Calculated properties

α-Al2O3 (R-3c), Y_{Al}–H_{i}, charge -1, atom: Al with 1 H at 1.59 Å and 6 O at 1.91 to 2.10 Å, 1.6 Å from the defect by r²SCAN ΔSCF (remark: such values missed their lab check, which had only other elements) => Al 2p XPS chemical shift relative to the defect-free host -0.54 eV, initial-state component of the aluminum 2p XPS chemical shift, referenced to the defect-free host -0.33 eV, screening contribution to the Al 2p binding-energy shift with respect to the pristine crystal -0.21 eV
amorphous Al2O3 on amorphous In3GaZn2O8, Al atom (bonded to 3 O at 1.76 to 1.86 Å and 1 Al at 2.77 Å; 1.5 Å from the defect's centre; 2.0 Å into the amorphous Al2O3 from the interface) at an O vacancy (charge 0; 2.1 Å into the amorphous Al2O3 from the interface) in a stack by HSE06 ΔSCF (remark: atoms' shifts narrowly missed their lab check; one small model of the interface; the frozen core made Al's shifts 12% off in test molecules) => Al 2p binding energy shift relative to the average inside the defect-free amorphous Al2O3 -1.00 eV
a-ZrO2/a-Al2O3 stack, Al atom (bonded to 5 O at 1.83 to 2.03 Å; 1.8 Å from the defect's centre; 1.7 Å into the amorphous Al2O3 from the interface) at an O vacancy (charge +2; 0.1 Å into the amorphous Al2O3 from the interface) in a stack by PBEsol ΔSCF on HSE06 geometries (remark: atoms' shifts narrowly missed their lab check; one small model of the interface; includes a wider rearrangement of the stack; atoms move off their sites; the defect has rebonded away from its first site; the frozen core made Al's shifts 12% off in test molecules) => XPS binding-energy shift of Al 2p from the same atom's defect-free value 0.62 eV, Al 2p initial-state shift referenced to the same atom without the defect 0.61 eV, core-hole screening contribution to the Al 2p shift with respect to the same atom in the absence of the defect 0.01 eV
a-Al2O3/a-InGaZnO4 stack, Al atom (bonded to 3 O at 1.68 to 1.74 Å and 1 S at 2.21 Å; bonded to the added S; 2.2 Å into the amorphous Al2O3 from the interface) at an O vacancy with added S (charge 0; 0.3 Å into the amorphous Al2O3 from the interface) in a stack by HSE06 ΔSCF (remark: atoms' shifts narrowly missed their lab check; one small model of the interface; includes a wider rearrangement of the stack; the frozen core made Al's shifts 12% off in test molecules) => Al 2p binding energy shift relative to the average inside the defect-free amorphous Al2O3 -0.27 eV
Al2O3 on a 4H-SiC(0001) substrate, Al atom (bonded to 3 O at 1.81 to 1.90 Å, 1 C at 2.01 Å and 1 F at 2.15 Å; bonded to the added F; 1.0 Å into the amorphous Al2O3 from the interface at the C face (000-1) of 4H-SiC) at a C dangling bond (backed by three Si) with added F (charge 0; 0.4 Å into the 4H-SiC from the interface at the C face (000-1) of 4H-SiC) in a stack by HSE06 ΔSCF (remark: atoms' shifts narrowly missed their lab check; one small model of the interface; includes a wider rearrangement of the stack; the frozen core made Al's shifts 12% off in test molecules) => XPS binding-energy shift of Al 2p from the same atom's defect-free value 0.31 eV
monoclinic Ga2O3, Al_{Ga}–In_{Ga}, charge 0, on the Ga site with 6 O at 1.94 to 2.07 Å, atom: Al with 6 O at 1.86 to 2.00 Å, part of the defect by HSE06 ΔSCF on r²SCAN geometries (remark: such values missed their lab check, which had only other elements) => ΔE_B(Al 2p) relative to Al_Ga (q = 0) -0.05 eV
4H-SiC, Al_{Si}–P_{Si}, 4H polytype, charge 0, on the Si site with 4 C at 1.88 to 1.89 Å, atom: Al with 4 C at 1.96 to 2.01 Å, part of the defect by PBEsol ΔSCF on r²SCAN geometries (remark: such values missed their lab check, which had only other elements) => ΔE_B(Al 2p) relative to Al_Si (q = -1) 0.49 eV
MgO (Fm-3m), Al on Mg's site next to B on Mg's site, charge +2, atom: Al with 6 O at 1.92 to 2.05 Å, part of the defect by PBEsol ΔSCF on r²SCAN geometries (remark: such values missed their lab check, which had only other elements) => ΔE_B(Al 2p) relative to Al_Mg (q = +1) 0.07 eV
a-Al2O3/a-SiO2 stack, Al atom (bonded to 2 H at 1.75 to 1.87 Å and 4 O at 1.84 to 1.91 Å; bonded to the added H; 0.3 Å into the amorphous Al2O3 from the interface) at an O vacancy with added 2 H (charge 0; 1.3 Å into the amorphous Al2O3 from the interface) in a stack by PBEsol ΔSCF on HSE06 geometries (remark: atoms' shifts narrowly missed their lab check; one small model of the interface; the frozen core made Al's shifts 12% off in test molecules) => Al 2p binding energy shift relative to the average inside the defect-free amorphous Al2O3 -0.03 eV, initial-state contribution to the Al 2p core-level shift relative to the mean line position inside defect-free amorphous Al2O3 0.15 eV, final-state relaxation component of the aluminum 2p photoemission shift from the average line inside the amorphous Al2O3 before the defect is introduced -0.18 eV
Al0.25Ga0.75N/GaN(0001) with the Al0.25Ga0.75N coherently strained to the substrate, Al atom (bonded to 3 N at 1.88 to 1.90 Å; 1.9 Å from the defect's centre; 3.6 Å into the Al0.25Ga0.75N from the interface at the N face (000-1) of GaN) at an N vacancy (charge 0; spin moment 1 μB; 4.1 Å into the Al0.25Ga0.75N from the interface at the N face (000-1) of GaN) in a stack by r²SCAN ΔSCF on HSE06 geometries (remark: atoms' shifts narrowly missed their lab check; one small model of the interface; the alloy is an ordered stand-in; the mean of any spin-split line; includes a move of the unpaired electrons, which photoemission may not show; the frozen core made Al's shifts 12% off in test molecules) => XPS binding-energy shift of Al 2p from the same atom's defect-free value -0.01 eV
amorphous HfO2 on amorphous Al2O3, Al atom (bonded to 5 O at 1.76 to 1.95 Å; 2.2 Å from the defect's centre; 0.9 Å into the amorphous Al2O3 from the interface) at an O vacancy with added H (charge +3; 1.2 Å into the amorphous HfO2 from the interface) in a stack by PBEsol ΔSCF on HSE06 geometries (remark: atoms' shifts narrowly missed their lab check; one small model of the interface; includes a wider rearrangement of the stack; atoms move off their sites; the passivant doesn't stay bonded at the defect; the frozen core made Al's shifts 12% off in test molecules) => XPS binding-energy shift of Al 2p from the same atom's defect-free value 0.79 eV, Al 2p initial-state shift referenced to the same atom without the defect 0.73 eV, core-hole screening contribution to the Al 2p shift with respect to the same atom in the absence of the defect 0.06 eV
wurtzite AlN, Zr_{Al}–V_{N}, charge -2, atom: Al with 3 N at 1.97 to 1.98 Å, 1.8 Å from the defect by HSE06 ΔSCF on r²SCAN geometries (remark: such values missed their lab check, which had only other elements) => Al 2p XPS chemical shift relative to the defect-free host -2.01 eV